Calculations on a surface Rh atom (bonded to 9 Rh, and to Cl of the adsorbate; 0.2 Å above the adsorbate-free surface's top heavy atom; one of 3 alike) beside intact adsorbed InCl3 on bare Rh(111) (coverage 1.01 per nm²) with r2SCAN on r2SCAN+rVV10 geometries (remark: at best metastable, as a reacted form is lower) yield a Bader charge on Rh in the ground state of 0.10 e and a Bader charge on Rh in the core-hole state, including the charge of the hole of -0.03 e.